We ran r2SCAN+rVV10 on LaSb3S6 (space group P21/m) and found that its VB1–VB2 splitting is 0.21 eV.

We ran r2SCAN+rVV10 on C9H14BrN (space group P2_1) and found that its VB1–VB2 splitting is 0.00 eV.

When Ba2Au2HgH6 (space group C2/m) is calculated with r2SCAN, the VB1–VB2 splitting is 0.58 eV.

We ran r2SCAN on Ca7NbSi2N9 (space group P2_1/m) and found that its VB1–VB2 splitting is 0.01 eV.